Formula; System; Functional; D_calc [g/cm^3]; Unit-cell length along the unique axis [Å]
solid Cd(C8H20N2)(hfac)2 (C8H20N2 has SMILES CCN(C)CCN(C)CC); molecular solid, space group P21/c, 4 f.u. per primitive cell, ordered approximation to the disordered crystal; rev-vdW-DF2; 1.788; 17.100